First-principles data

## cubic diamond (C), N_{C}-H_{i} complex, +1 charge state, C_3v configuration
PBEsol at r2SCAN's lattice results
H–N bond length at the defect: 1.096 angstrom